Computed values

## Zn_Hf near the a-HfO2/a-InGaZn4O7 interface, 1.0 Å from interface 2 in a-HfO2, coordinated by 7 O
HISS results
remark: one site in one model; a metastable level in HSE06; not converged with the cell's size; the same calculation in HSE06 missed its lab check
trap energy E_T − E_V for the -1/-2 transition, with respect to the a-InGaZn4O7 valence band: 1.86 eV